{"formula": "Ru2Rh9Pt", "sg": "P4/mmm", "case": "neutral rhodium vacancy (site 4 of 4), 48-atom cell, from the pure elements", "xc": "vdW-DF2", "remark": "doubtful: it includes the strain energy of another functional's geometry", "defect formation enthalpy ΔH_f [eV]": 0.1}
{"formula": "Sr2IrAuIn4", "sg": "Amm2", "case": "neutral antisite gold on the iridium sublattice, 32-atom cell", "xc": "DFT (r2SCAN)", "average outward displacement of the defect's nearest neighbors [Å]": 0.085, "maximum host-atom displacement Δr_max [Å]": 0.115}
{"formula": "Nb3WAl2C2", "sg": "P3m1", "case": "carbon-site phosphorus (next to 6 Nb), 1 in 8", "xc": "DFT (r2SCAN)", "a-axis lattice constant [Å]": 3.125, "c lattice constant [Å]": 13.77, "average of the 6 shortest interatomic distances from the doping site [Å]": 2.324, "volume change per atom [%]": 2.560}
{"formula": "PdCo2Ge2", "sg": "P4/mbm", "case": "(100) surface, 10.2 Å film", "xc": "DFT-PBEsol", "N(E) within ~0.2 eV of E_F [states/eV per atom]": 0.726, "electron spin polarization in an energy window around E_F [%]": -12.21, "maximum spin magnetic moment on a single atom [μB]": 1.008}
{"formula": "PtS2 (platinum disulfide)", "sg": "Pbca", "case": "two-dimensional structure, 1 layer", "xc": "rev-vdW-DF2", "ionisation energy [eV]": 5.9}
{"formula": "Nb2Ni3Al", "sg": "P63/mmc", "xc": "optB88-vdW", "remark": "doubtful: it includes the strain energy of another functional's geometry", "ΔE_f [eV per atom]": -0.3}
{"formula": "InGa6P7", "sg": "R3", "case": "neutral phosphorus vacancy (site 3 of 3), 28-atom cell, from the pure elements", "xc": "DFT-PBEsol", "defect formation enthalpy ΔH_f [eV]": 3.1}
{"formula": "Al5S8(0 0 1)", "sg": "F-43m", "case": "4.9 Å film", "xc": "DFT (r2SCAN)", "N(E) within ~0.2 eV of E_F [states/eV per atom]": 0.403}